Calculated properties

With HSE, we obtain for AlGa₃NP₃ (space group Cm) a theoretical electronic band gap of 0.2 eV.
Calculations on Kᵢ⁰ in Cu₃AsS₄ (space group P-43m) (supercell size: 32 atoms) with r²SCAN yield an electronic density of states near the Fermi level (within about 0.4 eV) of 0.337 states/eV per atom.
Calculations on Fᵢ⁰ in YCaNaF₆ (space group P3) (supercell size: 27 atoms) with MS1 yield a net spin magnetization integrated over the cell of 1 Bohr magnetons and a maximum spin magnetic moment on a single atom of 0.627 Bohr magnetons.
With DFT-LDA, we obtain for Zr₅Sb₃ (space group P6₃/mcm) an electronic density of states near the Fermi level (within about 0.4 eV) of 0.877 states/eV per atom.
With HSE, we obtain for a neutral Hf vacancy (6-fold site) in Hf5AlSn2 (space group C2/c) (32-atom cell) an electronic density of states near the Fermi level (within about 0.4 eV) of 0.665 states/eV per atom.
With SevenNet-l3i5 (machine-learned potential), we obtain for GaNi₄Fe₃ (space group I4/mmm) a lowest Γ-point phonon frequency excluding acoustic modes (imaginary reported as negative) of 118.3 cm⁻¹.
Calculations on LuH₂O₂Cl (010) (space group P2₁/m) (film 5.2 angstroms in thickness) with r2SCAN+D3(BJ)+SOC yield a theoretical electronic band gap of 4.9 eV.
Calculations on Ta₂Hf₂TeSe (space group Imma) with rVV10 yield a ΔE_f of -0.5 eV atom⁻¹.
Calculations on Pd8AgGa2 (space group C2/m) with r2SCAN-L yield an electronic density of states near the Fermi level (within about 0.4 eV) of 0.544 states/eV per atom.
Calculations on Sc2Ru3Ni (space group R-3m) with MGGAC yield an electronic density of states near the Fermi level (within about 0.4 eV) of 0.758 states/eV per atom.
With GGA-PBEsol, we obtain for Al₅Cu (110) (space group Pmmm) (film 6.7 angstroms in thickness) an electronic density of states near the Fermi level (within about 0.2 eV) of 0.472 states/eV per atom.
With GGA-PBEsol, we obtain for CoFe₆ (space group R-3m) a bulk modulus K of 209 GPa.